DFT results

PBE0@PBE predicts that Zr3Si3N8 (R3) (uniaxial [0001] strain of +1%, laterally clamped) has a calculated minimum direct band gap of 4.457 eV.
DFT (LDA) gives chalcopyrite copper gallium selenide (I-42d) (+0.75% isotropic strain within the (001) plane) (remark: doubtful: the gap is so narrow that the bands may be crossed or inverted) a calculated minimum direct band gap of 0.116 eV. Measurements on unstrained CuGaSe2 (chalcopyrite, I-42d) find a band gap of 1.68 eV.